Crystal	System	Method	Remark	Result
amorphous In-Ga oxide (In:Ga = 1:5)	O atom (bonded to 1 In and 2 Ga; 2.96 Å from the defect) at an O vacancy (charge 0; the missing O was bonded to 4 Ga; nearest metals Ga at 1.9 Å, Ga at 1.9 Å, Ga at 2.4 Å, Ga at 2.8 Å and Ga at 3.1 Å)	HSE06 on r2SCAN geometries	such values missed their lab check; a learned potential made the glass; includes a lasting rearrangement of the glass	quadrupole coupling C_Q of ¹⁷O 6.92 MHz
In-Ga-O in the amorphous phase (In:Ga at. ratio 2:1)	O atom (bonded to 4 In at 2.13 to 2.32 Å) (the higher in coupling of 2 such), defect-free, quenched sample 3	DFT (r2SCAN)	such values missed their lab check; a learned potential made the glass	quadrupole coupling C_Q of ¹⁷O 3.17 MHz; field-gradient asymmetry η 0.49